According to LAK on r²SCAN geometries, an In atom (bonded to 6 O; 3.64 Å from the defect) at an O vacancy holding one H (charge +1; as H on metal; the missing O was bonded to 1 In and 2 Zn; nearest metals Zn at 1.8 Å, In at 2.2 Å, Zn at 2.3 Å, In at 2.8 Å and Ga at 3.1 Å) in a-InGaZnO4 cooled at a rate of 270 × 10¹² K/s (remark: such values missed their lab check, which had only other elements; a learned potential made the glass; includes a lasting rearrangement of the glass; the sign means little, as η is near 1) has a ¹¹⁵In quadrupole coupling C_Q (eQV_zz/h) of -171 MHz. At the r²SCAN+rVV10//rev-vdW-DF2 level, Al(CH3CH(CH2)CH3)Cl2 adsorbed on Al/Ni-terminated NiAl(110) (remark: the same calculation in rev-vdW-DF2 missed its lab check on binding energies) shows a harmonic Gibbs free energy of adsorption at 10 Pa and 200 °C of -0.53 eV, a harmonic Gibbs free energy of adsorption at 10 Pa and 300 °C of -0.25 eV and a harmonic Gibbs free energy of adsorption at 10 Pa and 400 °C of 0.03 eV. According to rev-vdW-DF2, the reaction Rh(chd)* + O* → Rh* + cyclo[CH(O)CH2CH2CHCHCH]* on Rh(111) (chd: 1,3-cyclohexadiene) (remark: this method puts whole depositions too far uphill) has a reaction energy E_rxn, non-interacting separate adsorbates of 0.60 eV. At the harmonic transition-state theory on r²SCAN+rVV10//rev-vdW-DF2 level, the reaction Ru(chd)(CO)3* → Ru(chd)(CO)2* + CO* on Al-terminated RuAl(100) (chd: 1,3-cyclohexadiene) (remark: the same calculation in rev-vdW-DF2 missed its lab check on barriers; an adsorbed state has a lower form, perhaps behind a barrier; DFT didn't follow the whole path) shows a log10 k_fwd (s⁻¹) at 200 °C of 9.4, a log10 k_fwd (s⁻¹) at 300 °C of 9.8 and a log10 k_fwd (s⁻¹) at 400 °C of 10.2.